First-principles data

OFR2 run on krypton [P6_3/mmc] finished: me* = 0.55 mₑ; vs experiment: Kr (solid, Fm-3m): electron mass 0.5 m_e (from Wannier series of methyl iodide impurity, impurity absorption spectra)
BEEF-vdW run on Al2SiO [I-42d] finished: E_form = -0.90 eV/atom
HSE03 run on D03 Cu3Sn, at 16 GPa finished: DOS near EF (about ±0.2 eV) = 0.161 states/eV per atom, ⟨vF⟩ = 15.46 10⁵ m/s
DFT (PBEsol) run on SrIr2P2 [I4/mmm], -1.5% uniaxial strain along [110] finished: DOS near EF (about ±0.2 eV) = 0.385 states/eV per atom, strain energy = 3.848 meV per atom, applied uniaxial stress (σ > 0 for tension) = -4.674 GPa
DFT (PBEsol) run on SnHg3Se4 [I-42m], +2% uniaxial strain along [100] finished: mean atomic volume = 30.9 Å3/atom
DFT (PBEsol) run on anti-Ruddlesden–Popper Ca4As2O, -0.75% biaxial strain in the (100) plane finished: mean atomic volume = 21.9 Å3/atom
DFT (PBEsol) run on L12 YAl3 [Pm-3m] (remark: without LO-TO splitting) finished: top zone-centre optical mode = 299 1/cm
DFT (PBEsol) run on Fe2ZnSi [P4/mmm], +1.5% uniaxial strain along [001] finished: unit-cell edge length a = 2.750 Å, lattice parameter c = 5.829 Å, D_calc = 7.726 g/cm³, mean NN distance = 2.388 Å, shortest Zn–X distance (X in the first shell) = 2.524 Å, first-shell Zn bond distance (max.) = 2.915 Å
DFT (PBEsol) run on FeCoPd2 [Pmmm] finished: D_calc = 10.50 g/cm³, mean NN distance = 2.626 Å, unit-cell edge length a = 2.641 Å, b lattice parameter = 3.703 Å, lattice parameter c = 5.296 Å, average distance from the Pd site to its 12 nearest neighbors = 2.636 Å
r2SCAN meta-GGA run on TiIr5 [F-43m], on the lattice of TiCo5 finished: mean NN distance = 2.451 Å, Ir-site bond distance averaged over the first neighbor shell = 2.494 Å
DFT-LDA run on xenon [P6_3/mmc] finished: lowest optical-branch frequency at the BZ center (negative for an imaginary mode) = 24.11 1/cm
GAM run on RuNi6Pd2 [Immm] (remark: doubtful) finished: DOS near EF (about ±0.2 eV) = 1.145 states/eV per atom, maximum local spin moment = 1.797 Bohr magnetons
PET-OMAD-S (machine-learned potential) run on Na2BeGeP2 [P3m1] finished: Hill-averaged shear modulus GH = 34.92 GPa, VRH Young's modulus = 82.97 GPa, elastic stiffness coefficient c11 = 130.2 GPa, elastic stiffness coefficient c12 = 24.41 GPa, elastic stiffness coefficient c13 = 10.44 GPa, elastic stiffness coefficient c33 = 69.98 GPa
r2SCAN meta-GGA run on Cd3BeS2Te2 [Pmm2] finished: mean atomic volume = 26.8 Å3/atom
HSEsol run on InAl3N2P2 [Cmm2] finished: calculated band gap = 0.00 eV
r2SCAN meta-GGA run on NaCuMnSe2 [Cm], +1.6% biaxial strain in the (001) plane, other dimensions held finished: net spin moment = 0.00 μB/atom